Simulation summary

HSE06 gives Sc replacing In in In$_{2}$GeSiO$_{7}$ (space group Cm) (1 in 6) a calculated largest E$_{g}$ near the Fermi energy of 4.613 eV and a calculated highest occupied to lowest unoccupied eigenvalue gap of 4.613 eV. PBEsol gives a neutral interstitial C atom in Ba$_{9}$SrCa$_{2}$ (space group P4/mmm) (24-atom cell, from the pure elements) a formation enthalpy of 1.9 eV. r2SCAN predicts that the Ga$_{2}$GeBi (110) surface (space group I-42d) (8.5 Å film) has a γ$_{surf}$ of 0.5 J/m2. MS-PBEl predicts that the (110) surface of TiPdZnAl (space group F-43m) (6.5 Å film) has a work function Φ of 4.3 eV. revTPSS gives SrPb$_{2}$B$_{3}$P$_{3}$O$_{15}$ (space group C2) a calculated band gap of 4.8 eV. BEEF-vdW gives Ca$_{4}$Zr$_{3}$TaN$_{8}$ (space group R-3m) a near-Fermi-level density of states (DOS, window half-width ≈ 0.4 eV) of 0.136 states/eV per atom. PBEsol predicts that a (101) thin film of Hf$_{3}$Si$_{2}$ (about 8 Å thick) has an a-axis lattice constant of 6.979 angstrom, a lattice parameter b of 7.855 angstrom, an avg. NN distance r$_{NN}$ of 2.595 angstrom and a thickness between the outermost atoms of 7.164 angstrom. PBEsol gives In substituting for Ir in IrCo3Ag3Cu (space group P-4m2) (1 in 4) an a-axis lattice constant of 3.868 angstrom, a lattice constant c of 7.255 angstrom, a mean dopant–neighbour distance over the 12 closest atoms of 2.788 angstrom and a ΔV$_{atom}$/V$_{atom}$ of 1.294 %. HSE06 predicts that a neutral Pt monovacancy (4-fold site) in Ca$_{2}$RuPt$_{3}$Si$_{4}$ (space group P-4m2) (40-atom cell) has a near-Fermi-level density of states (DOS, window half-width ≈ 0.4 eV) of 0.344 states/eV per atom. HSE03 predicts that a 2D form of BSe (boron monoselenide) has a calculated largest E$_{g}$ near the Fermi energy of 3.333 eV and a calculated highest occupied to lowest unoccupied eigenvalue gap of 3.333 eV. Measurements on undoped Mg2SiO4 (forsterite, Pnma) find a band gap of 8.7 eV (300 K, normal-incidence specular reflectance). r2SCAN+rVV10 predicts that Zr replacing Mg (4-fold site) in Mg$_{2}$SiO$_{4}$ (magnesium orthosilicate) (space group Cmc2$_{1}$) (1 in 12) has a calculated largest E$_{g}$ near the Fermi energy of 4.877 eV and a calculated highest occupied to lowest unoccupied eigenvalue gap of 0.115 eV. r2SCAN gives YTaN$_{2}$ (space group Pnma) an a-axis lattice constant of 5.652 angstrom, a lattice parameter b of 3.226 angstrom and a lattice constant c of 11.01 angstrom.